First-principles data

| Formula | Symmetry | Case | Theory | Remark | Surface energy σ [J m-2] |
|---|---|---|---|---|---|
| Ta2GaSb3 | P-4m2 | (110) surface | r2SCAN | - | 1.13 |
| GaS6Y3 | R3 | (0001) surface | r2SCAN | perhaps lowered by a distortion | 0.25 |